Simulation summary

In experiments on undoped InGaO3 (β-Ga2O3 type, C2/m), the band gap is 3.3 eV (approximate).
Task: estimate the LDA result for a W-for-In substitution in hexagonal InGaO3 (P63/mmc) (1 of 8 replaced) (remark: doubtful: the moment doesn't fit the electron count, so bands are partly filled on this k-mesh).
Answer: theoretical largest gap near EF 1.612 eV and theoretical HOMO-LUMO energy gap ΔEHL 0.000 eV

Q: What does r²SCAN give for a Mn-for-Co substitution (site 2 of 2) in FeCo2NiSe6 (R3) (1 of 6 replaced)?
A: The substitution energy E_sub is -1.65 eV.

Q: What does r²SCAN give for La8SiSb5 (I-4)?
A: The electronic density of states near the Fermi level (within about 0.4 eV) is 0.877 states/eV per atom.

Task: estimate the GGA-PBEsol result for a Te-for-Si substitution in hexagonal MoSi2 (1 of 18 replaced).
Answer: substitution energy E_sub 4.22 eV

Task: estimate the r²SCAN result for a neutral vacant Ni site in Ca2RhNiGe2 (P-4m2) (cell size N_atoms = 24).
Answer: electronic density of states near the Fermi level (within about 0.4 eV) 0.667 states/eV per atom

Task: estimate the HSEsol result for the (010) surface of TaNi4Ga (C2/m) (15.5 Å film) (remark: doubtful: it includes the strain energy of another functional's geometry).
Answer: surface energy σ 2.62 J/m2

Q: What does r²SCAN give for the (010) surface of Mg8Au3Bi2 (Cmmm) (14.6 Å film)?
A: The vacuum work function is 4.45 eV.

Task: estimate the rVV10 result for a neutral O interstitial in SnPt3SSe7 (P3m1) (48-atom cell).
Answer: electronic density of states near the Fermi level (within about 0.4 eV) 0.220 states/eV per atom

Task: estimate the PET-OMat-S (machine-learned potential) result for ordered Sn0.5Ge0.5C (P-4m2).
Answer: volume per atom 14.2 Å3/atom

Q: What does r²SCAN give for a neutral vacant N site (site 1 of 2) in Zr4InN3 (P63/mmc) (cell size N_atoms = 48)?
A: The average outward displacement of the defect's nearest neighbors is 0.049 angstrom and the maximum change in position of a host atom is 0.063 angstrom.

Task: estimate the TM result for a W-for-Nb substitution in PdNb2S6 (C2/m) (1 of 6 replaced).
Answer: electronic density of states near the Fermi level (within about 0.4 eV) 0.180 states/eV per atom

Q: What does SCAN+rVV10 give for ZrCrB (P4/nmm)?
A: The heat of formation is -0.39 eV atom⁻¹.